Calculated properties

regular interfacial Si-N bond at polar 4H-SiC faces covered by nitrided SiO2, 1.2 Å into the 4H-SiC from interface 2, the C face, (000-1), of 4H-SiC against nitrided SiO2, total charge 0, reaction: Si-N + H2 → Si-H + H-N by RPBE (remark: one path at one site in one model; not checked against measurements) → energy of the initial state relative to the neutral site alone and H2 in the gas 0.67 eV, energy of the transition state relative to the neutral site alone and H2 in the gas 2.43 eV, energy of the final state relative to the neutral site alone and H2 in the gas 1.84 eV
regular Si-O bond near the interface of monoclinic HfO2(001) on amorphous SiO2, 0.6 Å into the amorphous SiO2 from interface 2, total charge 0, reaction: Si-O + H2 → Si-H + H-O by r²SCAN+rVV10 (remark: one path at one site in one model; the bonds that change differ from those named; not checked against measurements) → energy of the initial state relative to the neutral site alone and H2 in the gas -0.12 eV, energy of the transition state relative to the neutral site alone and H2 in the gas 2.91 eV, energy of the final state relative to the neutral site alone and H2 in the gas 2.04 eV